Computed values

Calculations on a (111) film of CoSi2 (about 9 Å thick, with V for the outermost Si) with PBE yield a density of states within about 0.2 eV of the Fermi energy of 0.494 states/eV per atom.
With LDA, we obtain for an ultrathin sheet of 1T-tantalum(IV) sulfide (4 layers) a density of states within about 0.2 eV of the Fermi energy of 0.487 states/eV per atom.
Calculations on a film, in (001) orientation, of tantalum monocarbide (about 9 Å thick, with Nb for the outermost Ta) with PBE yield a density of states within about 0.2 eV of the Fermi energy of 0.412 states/eV per atom.
Calculations on ZnSiSb2(11-20) in R3m, no. 160 (10.7 Å film) with PBEsol (remark: doubtful) yield a density of states within about 0.2 eV of the Fermi energy of 0.214 states/eV per atom.
Calculations on Ti3Nb2N5(0 0 1) in Immm, no. 71 (22.8 Å film) with PBE yield a density of states within about 0.2 eV of the Fermi energy of 0.462 states/eV per atom.
With r2SCAN, we obtain for an ultrathin sheet of YTaSe6 in Pm, no. 6 (1 layer) a density of states within about 0.2 eV of the Fermi energy of 0.229 states/eV per atom.
With PBEsol, we obtain for TaTiSi2 in R-3m a density of states within about 0.2 eV of the Fermi energy of 0.604 states/eV per atom and a ⟨vF⟩ of 4.055 10⁵ m/s.
With PBEsol, we obtain for Cu2Sb-type manganese aluminum germanide(1 0 0) (5.8 Å film) a density of states within about 0.2 eV of the Fermi energy of 0.796 states/eV per atom, a spin polarisation near the Fermi level of -22.41 % and a maximum spin magnetic moment on a single atom of 2.415 μB.